Computed values

When diffusion of the Rh self-interstitial along the Σ3 (111)[1-10] symmetric tilt grain boundary in CsCl-type RhAl is calculated with PBEsol (remark: not checked against measurements; the defect's lowest form includes an antisite, and might come apart), the segregation energy relative to the same defect in bulk RhAl (negative = favourable) is -5.52 eV.

When diffusion of the Rh self-interstitial along the coincidence interface of RhAl(110) with O-terminated α-quartz SiO2(0001) (10:6 heterointerface supercell, azimuthal angle 0°, misfit strain of 0.9% and -1.1% accommodated in SiO2) is calculated with PBEsol (remark: the same calculation in r2SCAN missed its lab check; an idealized interface; metastable, as the host can rebuild around the defect; not relaxed in its magnetic state), the segregation energy relative to the same defect in bulk RhAl (negative = favourable) is -6.28 eV.